the Al(100)/CdZnTe₂(001) [zincblende (100)] interface was studied in r²SCAN+rVV10 (remark: this method failed a lab check: work of separation), where its separation work equals 0.59 J m⁻².

the In(110)/Ge₂ON₂(110) interface was studied in r²SCAN+rVV10 (remark: this method failed a lab check: work of separation), where its separation work equals 1.57 J m⁻².

the Cu₆Sn₅(110)/VTc(100) interface was studied in r²SCAN+rVV10, where its separation work equals 3.63 J m⁻², its shortest distance across the interface equals 2.53 Å and its ΔΦ (Cu₆Sn₅ relative to VTc) equals 0.51 eV.

the YCu₅(101̄0)/KO(111) interface was studied in r²SCAN+rVV10 (remark: this method failed a lab check: work of separation), where its separation work equals 2.55 J m⁻².